Calculated properties

- Mn on the Al site at the (112)[1-10] symmetric tilt grain boundary in θ-CuAl2, optimal segregation site, A = 0.83 nm² per solute atom: DFT (r2SCAN) minimum Mn-Cu distance from the solute 2.64 Å, minimum Mn-Al distance from the solute 2.67 Å, Hirshfeld-projected local moment on the Mn impurity atom 3.70 μB, Voronoi polyhedral volume of the Mn solute atom 15.7 Å³